Simulation summary

[harmonic transition-state theory on rev-vdW-DF2] reaction Ru(cod)(CO)3* + O* → Ru(CO)3* + cyclo[CH(O)CH2CH2CHCHCH2CH2CH]* on Ru(0001), cod: 1,5-cyclooctadiene (remark: this method missed its lab check on barriers; a ligand is bound by another atom than usual; the barrier may be too low, as DFT didn't follow the whole path; a much lower path may exist; only an estimate, as no saddle converged): log10 of the forward rate constant in s⁻¹ (200 °C, per site at unit coverages) = -26.3, log10 of the forward rate constant in s⁻¹ (300 °C, per site at unit coverages) = -19.3, log10 of the forward rate constant in s⁻¹ (400 °C, per site at unit coverages) = -14.3
[harmonic transition-state theory on rev-vdW-DF2] MoF5 + Al → MoF4 + AlF reaction with all species adsorbed on Mo(110) (remark: this method missed its lab check on barriers; only an estimate, as no saddle converged): log10 of the forward rate constant in s⁻¹ (200 °C, per site at unit coverages) = 9.0, log10 of the forward rate constant in s⁻¹ (300 °C, per site at unit coverages) = 9.6, log10 of the forward rate constant in s⁻¹ (400 °C, per site at unit coverages) = 10.1, log10 of the backward rate constant in s⁻¹ (300 °C, per site at unit coverages) = -2.5
[harmonic transition-state theory on RPBE//rev-vdW-DF2] reaction Rh(C2H4)2(acac)* + O* → Rh(CH3C(O)CHC(CH2)O)(C2H4)2* + OH* on Rh(211), acac: acetylacetonate: log10 of the forward rate constant in s⁻¹ (200 °C, per site at unit coverages) = 2.4, log10 of the forward rate constant in s⁻¹ (300 °C, per site at unit coverages) = 4.1, log10 of the forward rate constant in s⁻¹ (400 °C, per site at unit coverages) = 5.3, log10 of the backward rate constant in s⁻¹ (300 °C, per site at unit coverages) = -6.0